Calculated properties

PBEsol gives diffusion of the interstitial Al in bulk WC-type TaN (remark: not checked against measurements) a migration energy of 2.67 eV.
DD-PBE0 on HSE06 geometries gives the silicon-scandium pair (SiAl–ScAl) in wurtzite AlN (charge 0, spin 1/2, about C1 symmetry, nucleus: Al with 4 N at 1.90 to 1.94 Å, 2.94 Å from the atom with the most spin) (remark: the isotropic part lacks core polarization) an isotropic component of the aluminum-27 hyperfine interaction of 36.1 MHz and a ²⁷Al anisotropic hyperfine constant b (A∥ = a + 2b) of 11.4 MHz.
r2SCAN predicts that the tantalum-silicon pair (TaZr–SiZr) in monoclinic ZrO2 (charge -1, C1 symmetry, atom: the defect's Si, with 3 O as neighbours) has an Einstein frequency along the stiffest axis (all other atoms fixed) of 448 cm⁻¹, an Einstein-oscillator wavenumber ν̃_E for one atom vibrating along its second-stiffest axis in an otherwise rigid lattice of 405 cm⁻¹ and a lowest vibrational wavenumber from the single-atom partial Hessian (all other atoms frozen) of 379 cm⁻¹.
r2SCAN+rVV10 predicts that the band of the La-O stretch of O bonded to Hf and La (mixed with the skeletal bend at Hf bonded to three N and O; 2 modes per cell) at the reacting site after the step La-O-H* + Hf(NMe2)4 → La-O-Hf(NMe2)3* + HNMe2 (earlier: LaCp3 binds at O-H and loses Cp as CpH, then H2O replaces the grafted group's Cp with OH, releasing CpH (twice)) on α-cristobalite SiO2(101) with 4.9 single silanols per nm² (1.6 nm² cell) (remark: such values missed their lab check in r2SCAN+rVV10; other bonds also changed, which the equation doesn't show; the product may have lower forms; less sure, as it couples to atoms that were held) has a harmonic vibrational frequency (intensity-weighted average) of 434 cm⁻¹ and a harmonic vibrational frequency upon H-to-D isotopic substitution of 391 cm⁻¹.
ωB97X-D3(BJ) gives the reactant complex of the gas-phase ligand exchange ReCl5 + SiH3N(CH3)2 → Re(N(CH3)2)Cl4 + SiH3Cl (triplet) a d(Si–Cl) for the bond formed by the reaction of 3.08 Å and a MBO of the Si–Cl bond that forms in the reaction of 0.09.
PBEsol + defect scattering theory predicts that N at a vacancy of Cu near Cu on Al's site in CuAl (space group C2/m) (replacing one 4i Al atom whose nearest neighbor is Cu at 2.50 Å, cell with β = 125°) (remark: not checked against measurements) has an orientationally averaged specific residual resistivity (dilute limit) of 25.2 μΩ cm per at.%.
rev-vdW-DF2//r2SCAN+rVV10 gives the ligand transfer F* + Hhfac → hfac* + HF, which hands hfac to a top Zr atom (originally bonded to 6 F) on β-ZrF4(-111) (1.80 nm² cell) (remark: r2SCAN+rVV10 missed its lab check on barriers; the barrier may be largely the molecule's release from another site) an intrinsic activation energy (relative to the adsorbed reactant) of 0.89 eV, a saddle-point energy relative to the separated reactants of 0.13 eV, a reverse barrier height referenced to the adsorbed products of 0.10 eV and an effective activation energy E_a,eff (largest uphill climb from any state to a later one, desorption included) of 0.89 eV.
rev-vdW-DF2 predicts that CFCCHC(CF2)O adsorbed on Al/Cu-terminated θ-CuAl2(101) (remark: the surface itself rearranges) has a Bader charge on the adsorbate (net) of -3.21 e, a change in work function due to adsorption of one adsorbate per 1.41 nm² of 0.23 eV and a wavenumber of the stiffest harmonic adsorbate mode of 3077 cm⁻¹.
r2SCAN ΔSCF on r2SCAN+rVV10 geometries gives an O atom (bonded to Mo, and to Zn of the surface) of intact adsorbed MoO2Cl2 on ZnO(10-10) (wurtzite, clean surface) (adsorbed at an areal density of 0.75/nm²) (remark: not checked against measurements; partly dissociated, with a bond stretched by over 18%; at best metastable, as a reacted form is lower; less sure, as electrons probably drifted into a level that the hole pulls down) an O 1s XPS chemical shift referenced to the O atom bonded to Mo in the free MoO2Cl2 molecule of -2.01 eV and a final-state contribution to the O 1s core-level shift relative to O bonded to Mo in gas-phase MoO2Cl2 of -1.52 eV.
rev-vdW-DF2//r2SCAN+rVV10 gives the removal of one surface atom as InO(g) on initially unpassivated InP(110) with oxygen adsorbed to an areal density of 16.3 atoms/nm² (periodic surface cell, 1.47 nm² in area) (remark: not checked against measurements; a rebuilt layer, which a real surface needn't reach; an upper bound) a removal energy at the easiest site found, with any ligands taken from the surface of 7.31 eV.
ωB97M-V/SMD//B3LYP-D4 gives Sn-O scission by HF(aq) in Sn(CH3)2(OH)-OSn(OH)2CH3 (Sn-oxo resist cluster model) (extra explicit waters: 3, etchant: 1 M, path: new group binds to the metal first) (remark: this method missed its lab check; includes the metal's uptake of water; the metal may hold too few waters; forms with a further bridge, which can be much lower, were left out) an electronic energy change on forming the reactant complex from the isolated reactants of -89.0 kJ/mol, an E_elec rel. to isolated reactants (TS1, Sn-F formation, 3 × H transfer) of -56.3 kJ/mol, a ΔE_elec of Int1 (incoming non-aqua ligand coordinated to the metal, bond not yet cleaved) relative to infinitely separated reactants of -109.6 kJ/mol, a ΔE_elec of transition state TS2 (2-fold H transfer) vs. separated reactants of -62.7 kJ/mol, an IM2 electronic energy vs. isolated reactants (non-water ligand added to metal, target bond unbroken) of -109.8 kJ/mol and an electronic energy of the product complex relative to the isolated reactants of -97.6 kJ/mol.
LAK on r2SCAN geometries predicts that an In atom (bonded to 6 O; 3.41 Å from the defect) at interstitial H (charge -1; as H on metal; nearest metals In at 1.8 Å, In at 2.0 Å, In at 3.0 Å, In at 3.4 Å and Ga at 3.5 Å) in non-crystalline In-Ga oxide of metal composition In:Ga = 2:1 (remark: such values missed their lab check, which had only other elements; a learned potential made the glass; usually not the lowest form at this charge; includes a lasting rearrangement of the glass) has a quadrupole coupling constant C_Q of ¹¹⁵In of -163 MHz.
r2SCAN predicts that heavily doped AlP (F-43m) with 3.12% substitution of P by S ([S] = 7.6×10²⁰ cm⁻³) (periodic charge-neutral doping, pristine r2SCAN lattice constants, SOC not included) (remark: not checked against measurements) has an energy shift of the top of the valence band on doping, with the cores of the host atoms lined up of -0.058 eV, a spectral weight retained by the valence band edge of 98 %, a S share of the VB edge of 0.8 %, a dopant-induced CB edge shift (host-core reference) of -0.042 eV, an unfolded spectral weight of the conduction band minimum of 99 % and a S contribution to the conduction band minimum of 2.3 %.
transition-state theory with Eckart tunneling on ωB97M-V//ωB97X-D3(BJ) gives the gas-phase reaction Ti(N(CH3)2)4 + SiH3NHSiH3 → Ti(N(SiH3)2)(N(CH3)2)3 + HN(CH3)2 (second reactant: a molecular model of an imide bridge; surface modeled: silicon nitride) (remark: not checked against measurements; one step's saddle wasn't found in DFT) a log₁₀ of the rate coefficient in cm³ molecule⁻¹ s⁻¹ at 100 °C in the high-pressure limit of -21.7, a log₁₀ of the rate coefficient in cm³ molecule⁻¹ s⁻¹ at 200 °C in the high-pressure limit of -20.5, a log₁₀ of the rate coefficient in cm³ molecule⁻¹ s⁻¹ at 300 °C in the high-pressure limit of -19.7 and a log₁₀ of the rate coefficient in cm³ molecule⁻¹ s⁻¹ at 400 °C in the high-pressure limit of -19.1.
RPBE predicts that the Σ9 (221)[1-10] symmetric tilt grain boundary in fcc Cu (pulled along its normal at 0 K with the lateral lattice held, 80-site bicrystal 5.1 Å across at its narrowest with boundaries 12 Å apart, 450 eV cutoff) (remark: not checked against measurements; usually a few % past an instability) has a σ_ideal (peak normal tensile stress) of 11.9 GPa.
LAK on r2SCAN geometries predicts that a Ga atom (with a share of the trapped electrons; neighbours O at 1.91, 1.91 and 1.93 Å; nearest metal Zn at 2.42 Å; 1.98 Å from the defect) at an O vacancy holding one H (charge -1; as H on metal; the missing O was bonded to 1 In, 1 Ga and 2 Zn; nearest metals Ga at 2.0 Å, Zn at 2.1 Å, Zn at 2.1 Å, In at 2.5 Å and Ga at 3.3 Å) in amorphous mixed oxide of indium, gallium and zinc in the atomic proportions 3:1:2 (remark: such values missed their lab check; a learned potential made the glass; it may ionize in a larger cell; metals trap two of the electrons, and in HSE06 such forms are almost never as stable as charge +1; the sign means little, as η is near 1) has a nuclear quadrupole coupling constant C_Q of ⁷¹Ga of -18.1 MHz and a quadrupole asymmetry parameter η of 0.85.
PBEsol on rescaled r2SCAN geometries gives a free-standing [2-1-10] nanowire (d = 0.58 nm) of trigonal Pd2Al3 (space group P-3m1) (7-atom Al4Pd3 repeat unit) a N(E_F) of 0.609 states/(eV atom).
HSE06 on r2SCAN geometries gives an O atom (bonded to 1 In and 2 Ga; 3.49 Å from the defect) at an O vacancy holding one H (charge -1; as H on metal; the missing O was bonded to 1 In and 2 Ga; nearest metals Ga at 1.6 Å, In at 1.7 Å, Ga at 2.1 Å, Ga at 3.2 Å and Ga at 3.8 Å) in non-crystalline In-Ga oxide of metal composition In:Ga = 1:2 (remark: such values missed their lab check; a learned potential made the glass; metals trap two of the electrons, and in HSE06 such forms are almost never as stable as charge +1) a ¹⁷O NMR quadrupolar coupling parameter C_Q of 5.47 MHz.
r2SCAN molecular dynamics gives the recoil ejection of NH3 from the surface of bare TiN(100) + 16.8 H/nm² (entire NH3 fragment knocked perpendicularly away from the surface, initially held by 1 N–Ti bond with its N atom 0.49 Å lower than the highest atom, lateral cell area 0.71 nm², 0 K) (remark: not checked against measurements; may be off, as the trajectory didn't conserve energy well; the threshold for a recoil of one of its atoms alone could be quite different) a threshold recoil energy of 1.55 eV and a threshold recoil energy as a multiple of the removal energy without relaxation of 1.02.
r2SCAN+rVV10 with HSE06 band edges gives N on Se's site in orthorhombic Sb2Se3 (space group Pnma) (on the 4c site with 3 Sb neighbours at a mean 2.87 Å, in the growth that favours it most, with chemical potentials relative to the elements of -1.03 eV for N and -0.48 eV for Se) (remark: the defect may not keep this charge in a larger cell; not checked against measurements) a formation energy (charge +5, Fermi level at VBM) of 2.36 eV.
r2SCAN gives an In atom (bonded to 5 O; 3.17 Å from the defect) at an O vacancy holding one H (charge -1; as H on metal; the missing O was bonded to 3 In and 1 Ga; nearest metals Ga at 1.6 Å, In at 1.8 Å, In at 2.3 Å, In at 2.7 Å and In at 3.4 Å) in amorphous In-Ga-Zn oxide (In:Ga:Zn = 3:1:1) (remark: such values missed their lab check, which had only other elements; a learned potential made the glass; metals trap two of the electrons, and in HSE06 such forms are almost never as stable as charge +1) a quadrupole coupling constant C_Q of ¹¹⁵In of 203 MHz and a quadrupole asymmetry parameter η of 0.77.
PBEsol on HSE06 geometries predicts that the scandium-aluminum pair (ScHf–AlHf) in monoclinic HfO2 (charge -1, spin 1/2, about C1 symmetry, nucleus: Hf with 7 O at 2.03 to 2.28 Å, 3.68 Å from the atom with the most spin) (remark: this charge is never the stable one) has a Voronoi atomic spin population ρ of 0.003 electrons.
PW6B95-D3(BJ)//ωB97X-D3(BJ) predicts that the gas-phase ligand-exchange reaction MoOCl3 + Zn(C2H5)2 → MoO(C2H5)Cl2 + Zn(C2H5)Cl (remark: not checked against measurements; a lower saddle may exist) has an enthalpy of the doublet transition state relative to the separated reactants at 298 K of -21.9 kJ/mol.
r2SCAN-D4/SMD//B3LYP-D4 predicts that the Si-N cleavage reaction in silicon nitride wet etching by aqueous OH⁻ (model cluster SiF3-NHSiH3) (extra explicit waters: 6, etchant: 1 M, mechanism: associative) (remark: this method missed its lab check; the change with temperature is unreliable; ωB97M-V's Si-N barriers are far below those from measured etch rates) has a log10 k (Eyring, per bond, k in s⁻¹, 80 °C, 1 M etchant) of 4.8.